Calculated properties

According to r2SCAN, monoclinic Mg<sub>2</sub>InRu<sub>3</sub>Co<sub>6</sub>C<sub>3</sub> (space group C2/m, No. 12) (remark: doubtful: it includes the strain energy of another functional's geometry) has an energy of mixing from MgRuCo2C and InRuCo2C in the P4/mmm structure of -8.414 meV/atom.